Compound & Symmetry & System & Method & Remark & Solute-vacancy binding energy (positive if they attract) [eV] \\
\hline
Ru$_{2}$Al$_{3}$ & #139 & Si diffusion by exchange with a vacancy, begun from Si on an Ru site and an Ru vacancy, lowest pair configuration with Si relocated to an Al site & DFT (r2SCAN) & not checked against measurements; may not be converged with the cell's size; the host rearranges differently round the pair and the lone vacancy & 1.19 \\